Within DFT-r2SCAN, $\mathrm{Zn_{Si}}$ (10-fold site) in W$_3$Si$_4$ (space group I4/mmm, #139) (5% Zn) is found to have a density of states within about 0.4 eV of the Fermi level of 0.243 states/eV per atom. Neutral $\mathrm{Zr_{Hf}}$ in Zr$_2$Hf (space group P6/mmm, #191) (36-atom cell) was studied in r2SCAN+SOC, where its density of states within about 0.4 eV of the Fermi level equals 0.828 states/eV per atom. NiAs-type CuSn (space group P6$_3$/mmc, #194) was studied in r2SCAN-L, where its density of states within about 0.4 eV of the Fermi level equals 0.338 states/eV per atom. Neutral $\mathrm{Zr_{i}}$ in TaZr$_2$HfSe$_8$ (space group C2/m, #12) (24-atom cell) was studied in HSE06+D3(BJ), where its density of states within about 0.4 eV of the Fermi level equals 0.249 states/eV per atom.